| crystal | system | functional | remark | O K-edge XAS peak cross-section (1st of 3 peaks) [Mb] | X-ray absorption cross-section σ at the 2nd of 3 O K-edge peaks [Mb] | oxygen K-edge X-ray absorption cross section at peak 3 of 3 [Mb] |
|---|---|---|---|---|---|---|
| melt-quenched amorphous InGaZnO4 (quench rate 270 K/ps) | O atom (neighbours Ga at 1.85 Å (which has 4 O), Ga at 1.89 Å (4 O), In at 2.09 Å (5 O)), defect-free, quenched sample 6, 1 eV broadening, energy scale calibrated to ZnO's measured peak | LAK with a full core hole on r²SCAN geometries | not checked against measurements; a learned potential made the glass | 1.29 | 0.51 | 0.49 |